[BEEF-vdW] 1T-TaSe2 (P-3m1), +0.8% uniaxial strain along [11-20]: density of states within about 0.2 eV of the Fermi level = 0.570 states/eV per atom, mean Fermi velocity = 4.704 10⁵ m/s, energy relative to the unstrained cell = 0.551 meV/atom, uniaxial stress, positive in tension = 0.892 GPa